First-principles data

crystal & symmetry & case & functional & remark & result \\
\hline
w-AlN & - & N vacancy paired with Ca incorporated on the Al sublattice (VN–CaAl), μ_tot(q = -1) = 1 μB, μ_tot(q = -2) = 0 μB & DD-r2SCAN & a lower electronic state was found; such barriers missed their lab check, and real ones can be far lower & classical barrier for electron capture at charge state -1 (configuration-coordinate diagram) 0.00 eV; activation barrier for capture of an electron at charge -1, Marcus model 0.00 eV \\
monoclinic HfO2 & P21/c & Nb on Hf's site next to interstitial H, net spin 1 μB at charge +1 and 0 μB at charge 0, in a metastable form at charge +1 & HISS & a lower electronic state was found; one vibration describes it poorly; the host also self-traps holes; such barriers missed their lab check, and real ones can be far lower & classical barrier for hole capture at charge state 0 (configuration-coordinate diagram) 0.41 eV; nonradiative hole capture barrier in the Marcus approximation, charge state 0 before capture 0.21 eV \\
beta-N4Si3 & - & interstitial H paired with Al incorporated on the Si sublattice (H_i–Al_Si), net spin moment: 0 μB for charge 0, 1 μB for charge -1, metastable defect configuration for charge 0 & HISS & a lower electronic state was found; one charge is never the lowest (negative U); the carrier changes its orbital on the way; one vibration describes it poorly; such barriers missed their lab check, and real ones can be far lower & classical barrier for hole capture at charge state -1 (configuration-coordinate diagram) 0.00 eV \\
wurtzite OZn & - & O vacancy paired with Na incorporated on the Zn sublattice (VO–NaZn), μ_tot(q = +1) = 0 μB, μ_tot(q = 0) = 1 μB & DD-r2SCAN & one charge is never the lowest (negative U); such barriers missed their lab check, and real ones can be far lower & classical barrier for hole capture at charge state 0 (configuration-coordinate diagram) 0.54 eV \\
ZrSiO4 & I41/amd & vacancy of Si, net spin 1 μB at charge -3 and 0 μB at charge -4 & HISS & one charge is never the lowest (negative U); from an extrapolated curve; such barriers missed their lab check, and real ones can be far lower & classical barrier for hole capture at charge state -4 (configuration-coordinate diagram) 0.51 eV \\
zinc-blende ZnS & F-43m & Co on Zn's site, net spin 3 μB at charge 0 and 2 μB at charge -1 & HSE06 & such barriers missed their lab check, and real ones can be far lower & classical barrier for electron capture at charge state 0 (configuration-coordinate diagram) 0.01 eV; activation barrier for capture of an electron at charge 0, Marcus model 0.01 eV \\
α-quartz O2Si & P3221 & Ag incorporated on the Si sublattice (AgSi), μ_tot(q = +1) = 2 μB, μ_tot(q = 0) = 1 μB & r2SCAN & the same atoms are lower as another defect; one charge would lose its carrier to a band; such barriers missed their lab check, and real ones can be far lower & classical barrier for hole capture at charge state 0 (configuration-coordinate diagram) 0.14 eV \\
β-CSi & - & Zn incorporated on the Si sublattice (ZnSi), μ_tot(q = +1) = 3 μB, μ_tot(q = 0) = 2 μB & DD-r2SCAN & from an extrapolated curve; such barriers missed their lab check, and real ones can be far lower & classical barrier for electron capture at charge state +1 (configuration-coordinate diagram) 2.04 eV; classical barrier for hole capture at charge state 0 (configuration-coordinate diagram) 0.03 eV \\
baddeleyite (O2Zr) & - & Nb incorporated on the Zr sublattice (NbZr), μ_tot(q = 0) = 1 μB, μ_tot(q = -1) = 2 μB & HSE06 & such barriers missed their lab check, and real ones can be far lower & classical barrier for electron capture at charge state 0 (configuration-coordinate diagram) 0.00 eV; activation barrier for capture of an electron at charge 0, Marcus model 0.00 eV \\
zinc-blende AsGa & F-43m & As vacancy paired with Zn incorporated on the Ga sublattice (VAs–ZnGa), μ_tot(q = +2) = 0 μB, μ_tot(q = +1) = 1 μB & DD-r2SCAN & one charge is never the lowest (negative U); such barriers missed their lab check, and real ones can be far lower & classical barrier for hole capture at charge state +1 (configuration-coordinate diagram) 0.00 eV; nonradiative hole capture barrier in the Marcus approximation, charge state +1 before capture 0.00 eV \\
alpha-Al2O3 & R-3c & O vacancy paired with La incorporated on the Al sublattice (VO–LaAl), μ_tot(q = +3) = 1 μB, μ_tot(q = +2) = 0 μB & DD-r2SCAN & such barriers missed their lab check, and real ones can be far lower & classical barrier for hole capture at charge state +2 (configuration-coordinate diagram) 0.02 eV; nonradiative hole capture barrier in the Marcus approximation, charge state +2 before capture 0.02 eV \\
wurtzite GaN & - & S incorporated on the N sublattice paired with Mn incorporated on the Ga sublattice (SN–MnGa), net spin moment: 4 μB for charge +1, 5 μB for charge 0, metastable defect configuration for charge +1 & HSE06 & the carrier changes its orbital on the way; from an extrapolated curve; such barriers missed their lab check, and real ones can be far lower & classical barrier for hole capture at charge state 0 (configuration-coordinate diagram) 0.10 eV \\
cubic In2O3 & - & In vacancy paired with F incorporated on the O sublattice (VIn–FO), at the In site with 6 O neighbors (average distance 2.19 Å), spin moment 2 μB in the +2 charge state and 1 μB in the +1 charge state & r2SCAN & the same atoms are lower as another defect; one charge would lose its carrier to a band; from an extrapolated curve; such barriers missed their lab check, and real ones can be far lower & classical barrier for electron capture at charge state +2 (configuration-coordinate diagram) 0.28 eV; activation barrier for capture of an electron at charge +2, Marcus model 0.58 eV \\
ordered Hf0.5Zr0.5O2 & Pc & Si incorporated on the Hf sublattice (SiHf), μ_tot(q = +1) = 1 μB, μ_tot(q = 0) = 0 μB & DD-r2SCAN & it has rearranged away from the named sites; the host also self-traps holes; from an extrapolated curve; such barriers missed their lab check, and real ones can be far lower & classical barrier for hole capture at charge state 0 (configuration-coordinate diagram) 0.00 eV; nonradiative hole capture barrier in the Marcus approximation, charge state 0 before capture 0.00 eV \\
diamond cubic Si & Fd-3m & substitutional Al impurity paired with a substitutional Al impurity (AlSi–AlSi), μ_tot(q = -1) = 1 μB, μ_tot(q = -2) = 0 μB & HISS & the pair isn't bound at some charges; such barriers missed their lab check, and real ones can be far lower & classical barrier for electron capture at charge state -1 (configuration-coordinate diagram) 0.01 eV; activation barrier for capture of an electron at charge -1, Marcus model 0.01 eV; nonradiative hole capture barrier in the Marcus approximation, charge state -2 before capture 1.31 eV \\
rutile O2Ti & P42/mnm & Os incorporated on the Ti sublattice (OsTi), μ_tot(q = +3) = 1 μB, μ_tot(q = +2) = 2 μB & r2SCAN & depends on the cell's size; the host also self-traps holes; from an extrapolated curve; such barriers missed their lab check, and real ones can be far lower & classical barrier for hole capture at charge state +2 (configuration-coordinate diagram) 0.01 eV \\
zinc-blende GaP & F-43m & Ga on P's site, net spin 2 μB at charge 0 and 1 μB at charge -1 & DD-r2SCAN & the spin is unsure; the carrier changes its orbital on the way; from an extrapolated curve; such barriers missed their lab check, and real ones can be far lower & classical barrier for electron capture at charge state 0 (configuration-coordinate diagram) 1.05 eV; classical barrier for hole capture at charge state -1 (configuration-coordinate diagram) 0.51 eV \\
C & Fd-3m & interstitial H paired with a substitutional Ge impurity (H_i–Ge_C), net spin moment: 1 μB for charge 0, 0 μB for charge -1, metastable defect configuration for charge 0 & r2SCAN & the pair isn't bound at some charges; such barriers missed their lab check, and real ones can be far lower & classical barrier for electron capture at charge state 0 (configuration-coordinate diagram) 1.15 eV; activation barrier for capture of an electron at charge 0, Marcus model 1.53 eV \\
CuAu-I ordered In0.5Ga0.5As & - & Rh incorporated on the Ga sublattice (RhGa), μ_tot(q = +1) = 1 μB, μ_tot(q = 0) = 2 μB & DD-r2SCAN & the spin is unsure; from an extrapolated curve; such barriers missed their lab check, and real ones can be far lower & classical barrier for hole capture at charge state 0 (configuration-coordinate diagram) 0.07 eV \\
rhombohedral perovskite AlLaO3 & - & La vacancy (VLa), μ_tot(q = -1) = 2 μB, μ_tot(q = -2) = 1 μB & HSE06 & the carrier changes its orbital on the way; from an extrapolated curve; such barriers missed their lab check, and real ones can be far lower & classical barrier for hole capture at charge state -2 (configuration-coordinate diagram) 0.04 eV; nonradiative hole capture barrier in the Marcus approximation, charge state -2 before capture 0.05 eV \\
cubic O3Y2 & Ia-3 & Si incorporated on the Y sublattice (SiY), 6-coordinate Y site, mean Y–O bond length 2.28 Å, spin-only moments 0 μB (charge -1) and 1 μB (charge -2), charge -1 in a higher-lying local minimum & DD-r2SCAN & it has rearranged away from the named sites; such barriers missed their lab check, and real ones can be far lower & classical barrier for electron capture at charge state -1 (configuration-coordinate diagram) 0.01 eV; activation barrier for capture of an electron at charge -1, Marcus model 0.01 eV \\
molybdenite (MoS2) & P63/mmc & interstitial H (H_i), μ_tot(q = +1) = 0 μB, μ_tot(q = 0) = 1 μB & DD-r2SCAN & one vibration describes it poorly; from an extrapolated curve; such barriers missed their lab check, and real ones can be far lower & classical barrier for electron capture at charge state +1 (configuration-coordinate diagram) 0.01 eV; activation barrier for capture of an electron at charge +1, Marcus model 0.00 eV; nonradiative hole capture barrier in the Marcus approximation, charge state 0 before capture 0.04 eV \\
N2OSi2 & Cmc21 & vanadium incorporated on the Si sublattice, μ_tot(q = +1) = 0 μB, μ_tot(q = 0) = 1 μB & HSE06 & such barriers missed their lab check, and real ones can be far lower & classical barrier for hole capture at charge state 0 (configuration-coordinate diagram) 0.16 eV; nonradiative hole capture barrier in the Marcus approximation, charge state 0 before capture 0.14 eV \\
beta-Ga2O3 & - & interstitial H paired with S incorporated on the O sublattice (H_i–S_O), at the O site with 3 Ga neighbors (average distance 1.91 Å), spin moment 0 μB in the +3 charge state and 1 μB in the +2 charge state & DD-r2SCAN & a lower electronic state was found; one charge is never the lowest (negative U); the pair isn't bound at some charges; one vibration describes it poorly; the host also self-traps holes; such barriers missed their lab check, and real ones can be far lower & classical barrier for hole capture at charge state +2 (configuration-coordinate diagram) 0.22 eV \\
diamond-cubic Ge & Fd-3m & Al on Ge's site next to S on Ge's site, net spin 1 μB at charge 0 and 0 μB at charge -1 & HISS & it has rearranged away from the named sites; one vibration describes it poorly; from an extrapolated curve; such barriers missed their lab check, and real ones can be far lower & classical barrier for hole capture at charge state -1 (configuration-coordinate diagram) 0.03 eV \\
rutile GeO2 & P42/mnm & Co on Ge's site, net spin 0 μB at charge -1 and 1 μB at charge -2, in a metastable form at charge -2 & DD-r2SCAN & a lower electronic state was found; a real capture probably passes through an excited state; such barriers missed their lab check, and real ones can be far lower & classical barrier for electron capture at charge state -1 (configuration-coordinate diagram) 0.02 eV; activation barrier for capture of an electron at charge -1, Marcus model 0.02 eV; classical barrier for hole capture at charge state -2 (configuration-coordinate diagram) 1.79 eV; nonradiative hole capture barrier in the Marcus approximation, charge state -2 before capture 1.64 eV \\
antiferrodistortive O3SrTi & - & Co incorporated on the Ti sublattice (CoTi), μ_tot(q = +1) = 2 μB, μ_tot(q = 0) = 1 μB & r2SCAN & the same atoms are lower as another defect; the spin is unsure; depends on the cell's size; may include a distortion of the host itself; such barriers missed their lab check, and real ones can be far lower & classical barrier for hole capture at charge state 0 (configuration-coordinate diagram) 0.08 eV \\